Computed values

We ran r²SCAN on HSE06 geometries on the (Ge(Al) + B(Al)) complex in AlN (charge 0, spin 1/2, about C1 symmetry, nucleus: N with 1 B at 1.58 Å, 2 Al at 1.93 to 1.95 Å and 1 Ge at 2.08 Å, 2.08 Å from the atom with the most spin) (remark: this charge is never the stable one; in a test radical the isotropic part was over 25% off the all-electron value) and found that its ¹⁴N isotropic hyperfine coupling constant is 101 MHz and its axial part b of the ¹⁴N hyperfine interaction (A∥ = a_iso + 2b) is 10.7 MHz.